Zr2InN (P63/mmc)
functional: HISS
volume per atom: 17 Å3/atom

Ti3Nb3Ir2 intermetallic (No. 25)
functional: r²SCAN
volume per atom: 16 Å3/atom